DFT results

Heusler TiCu$_{2}$Al (under biaxial strain of +2% in the (110) plane) was studied in HSE06 hybrid DFT, where its frequency of the lowest Γ-point optical mode (negative values denote imaginary frequencies) equals 128.8 1/cm.